Computed values

According to PET-OMat-S (machine-learned potential), NbPdGe (Pnma) has a K0 of 175 GPa.
At the PBEsol level, Sc2InSi2 (P4/mbm, No. 127) shows a K0 of 96 GPa.
According to HISS, La2Pt3HfGe4 (P-4m2, No. 115) has a K0 of 133 GPa.
At the PET-MAD-S 1.6 (machine-learned potential) level, Y6RuSb2 (P-62m, No. 189) shows a K0 of 59 GPa.
At the rev-vdW-DF2 level, GaTeSiAs (P3m1, No. 156) shows a K0 of 29 GPa.
According to PBEsol, MgPbSSe (P2/m, No. 10) has a K0 of 63 GPa.
At the r²SCAN level, Cs2RbAg3As2 (R-3m, No. 166) shows a K0 of 21 GPa.
At the MACE-MPA-0 (machine-learned potential) level, Hf2FeCo3Ni3 (P1, No. 1) shows a K0 of 174 GPa.